Calculated properties

orthorhombic LiInO$_2$ (space group Pna2$_1$, #33) (at 4 gigapascals) was studied in PBE, where its ΔH relative to P-6m2 equals -17.77 meV/atom.